Calculated properties

the surface reaction CH3OH(ads) + I(ads) → CH3O(ads) + HI(ads) on Mo(110) was studied in harmonic transition-state theory on RPBE//rev-vdW-DF2, where its 200 °C forward rate constant per site at unit coverages, log10(k/s⁻¹) equals -2.3, its 300 °C forward rate constant per site at unit coverages, log10(k/s⁻¹) equals 0.2, its 400 °C forward rate constant per site at unit coverages, log10(k/s⁻¹) equals 2.0 and its log10 of the backward rate constant in site⁻¹ s⁻¹ at 300 °C and unit coverages equals 9.1.
Within harmonic transition-state theory on optB88-vdW//rev-vdW-DF2, the reaction Ru(EtCp)(dmpd)* → Ru(CH3C(CH)CHC(CH2)CH3)(EtCp)* + H* on Ru(0001) precovered with 1.3 dmpd per nm² (1.59 nm² cell, dmpd: 2,4-dimethylpentadienyl) (remark: the same calculation in rev-vdW-DF2 missed its lab check on clean surfaces' barriers; may be too fast, as any rise to the separated fragments isn't counted) is found to have a base-10 logarithm of the forward reaction rate constant in s⁻¹ at 200 °C of 4.6, a base-10 logarithm of the forward reaction rate constant in s⁻¹ at 300 °C of 6.0 and a base-10 logarithm of the forward reaction rate constant in s⁻¹ at 400 °C of 7.0.
splitting of RhCl(CO)2* into co-products RhCl(CO)* and CO* on the (211) face of rhodium was studied in harmonic transition-state theory on optB88-vdW//rev-vdW-DF2 (remark: the same calculation in rev-vdW-DF2 missed its lab check on barriers; it probably has a faster way to split), where its base-10 logarithm of the forward reaction rate constant in s⁻¹ at 200 °C equals 12.5, its base-10 logarithm of the forward reaction rate constant in s⁻¹ at 300 °C equals 12.5, its base-10 logarithm of the forward reaction rate constant in s⁻¹ at 400 °C equals 12.6, its log10 of the backward rate constant in site⁻¹ s⁻¹ at 300 °C and unit coverages equals 8.6 and its log₁₀ of the surface reaction probability per collision from the gas phase at 300 °C equals 0.0.